Computed values

Q: What does r2SCAN+rVV10 give for a surface Ru atom (bonded to 9 Ru, and to 2 Si of the adsorbate; 0.1 Å above the adsorbate-free surface's top heavy atom) beside reacted Si2Cl6 (split into ClSi (on Ru), 3 × Cl (on Ru) and Cl2Si (on Ru)) on clean Ru(0001) surface (surface coverage 0.99 nm⁻²) (remark: other products may be lower)?
A: The shortest bond length Ru-Ru is 2.66 Å, the longest bond length Ru-Ru is 2.82 Å, the shortest bond length Ru-Si (to the adsorbate) is 2.28 Å and the longest bond length Ru-Si (to the adsorbate) is 2.36 Å.